Simulation summary

Se-substitutional Cl in freestanding ML 1T-HfSe2 / HSE06 hybrid DFT (remark: depends on the cell's size; a lower bound, as the guest's own compounds aren't counted; not checked against measurements) / energy of formation when neutral, hafnium-rich, taking chlorine from Cl2 gas -2.46 eV / energy of formation when neutral, selenium-rich, taking chlorine from Cl2 gas -0.13 eV
vacancy of Mo beside O on S's site in free-standing monolayer 2H-MoS2 / HSE06 hybrid DFT (remark: a lower bound, as the guest's own compounds aren't counted; not checked against measurements) / energy of formation when neutral, molybdenum-rich, taking oxygen from O2 gas 5.11 eV / energy of formation when neutral, sulfur-rich, taking oxygen from O2 gas 3.65 eV
Nb-for-W substitution in a freestanding 2H-phase WSe2 monolayer / HSE06 hybrid DFT (remark: depends on the cell's size; a lower bound, as the guest's own compounds aren't counted; not checked against measurements) / defect formation energy in the neutral charge state, W-rich limit, bulk bcc Nb as the Nb reservoir -0.88 eV / defect formation energy in the neutral charge state, Se-rich limit, bulk bcc Nb as the Nb reservoir -2.82 eV
C on B's site beside P on N's site in free-standing monolayer h-BN / HSE06 hybrid DFT (remark: depends on the cell's size; not checked against measurements) / formation energy when neutral (from graphite, black P, α-B and N2 gas) 7.42 eV
La-for-W substitution in a freestanding 2H-phase WS2 monolayer / HSE06 hybrid DFT (remark: a lower bound, as the guest's own compounds aren't counted; not checked against measurements) / formation energy when neutral (W-rich, with La from double-hcp La) 2.74 eV / formation energy when neutral (S-rich, with La from double-hcp La) 0.00 eV
N on S's site in free-standing monolayer 1T-HfS2 / r²SCAN+rVV10 (remark: depends on the cell's size; not checked against measurements) / E_f (q = 0) relative to N2 gas and α-S 1.65 eV
CO substituting for Te in freestanding monolayer 2H-MoTe2 / r²SCAN+rVV10 (remark: not checked against measurements) / formation energy when neutral (from graphite, O2 gas and solid Te) 0.19 eV
N-for-Te substitution in a freestanding 2H-phase WTe2 monolayer / HSE06 hybrid DFT (remark: a lower bound, as the guest's own compounds aren't counted; not checked against measurements) / energy of formation when neutral, tungsten-rich, taking nitrogen from N2 gas 0.70 eV / energy of formation when neutral, tellurium-rich, taking nitrogen from N2 gas 0.89 eV
Se vacancy (V_Se) in an unsupported InSe monolayer / r²SCAN+rVV10 (remark: not checked against measurements) / formation energy in the neutral charge state (μ_Se from bulk Se) 2.41 eV / formation energy of the neutral defect under In-rich conditions 1.21 eV / formation energy of the neutral defect under Se-rich conditions 2.41 eV
Mg substituting for Si in free-standing monolayer MoSi2N4 / HSE06 hybrid DFT (remark: depends on the cell's size; not checked against measurements) / formation energy when neutral (from hcp Mg and diamond-structure Si) 3.33 eV
S substituting for Se in free-standing monolayer GaSe / HSE06 hybrid DFT (remark: a lower bound, as the guest's own compounds aren't counted; not checked against measurements) / neutral defect formation energy under Ga-rich conditions, with μ_S referenced to α-S -1.52 eV / neutral defect formation energy under Se-rich conditions, with μ_S referenced to α-S -0.10 eV
Mg on Sn's site in free-standing monolayer 1T-SnSe2 / r²SCAN+rVV10 (remark: not checked against measurements) / formation energy when neutral (from hcp Mg and α-Sn) -0.26 eV
N on Cl's site in free-standing monolayer ZrNCl (β) / HSE06 hybrid DFT (remark: not checked against measurements) / formation energy when neutral (from N2 gas and Cl2 gas) 4.62 eV
W_ad on free-standing ML 2H-MoSe2 / r²SCAN+rVV10 (remark: the same atoms are lower as another defect; not checked against measurements) / formation energy of the neutral defect relative to bulk bcc W 5.90 eV
Se-substitutional Bi in freestanding ML 1T-PtSe2 / rev-vdW-DF2 (remark: a lower bound, as the guest's own compounds aren't counted; not checked against measurements) / zero-charge defect formation energy, platinum-rich growth conditions, solid Bi as reference phase 0.63 eV / zero-charge defect formation energy, selenium-rich growth conditions, solid Bi as reference phase 1.06 eV
Zr-substitutional W in freestanding ML 1T-ZrS2 / HSE06 hybrid DFT (remark: not checked against measurements) / formation energy when neutral (from bcc W and hcp Zr) 4.50 eV